LDA run on Al2NP (space group P3m1) (remark: doubtful) finished: G_VRH = 59.22 GPa, VRH-averaged elastic modulus E = 152.6 GPa, single-crystal elastic constant C11 = 194.7 GPa, single-crystal elastic constant C12 = 81.28 GPa, single-crystal elastic constant C13 = 67.48 GPa, single-crystal elastic constant C33 = 267.0 GPa
SevenNet-l3i5 (machine-learned potential) run on rock-salt HfN (space group Fm-3m), +1% biaxial strain in the (001) plane finished: elastic strain energy = 3.882 meV per atom, average in-plane normal stress (+ tensile, − compressive) = 5.240 GPa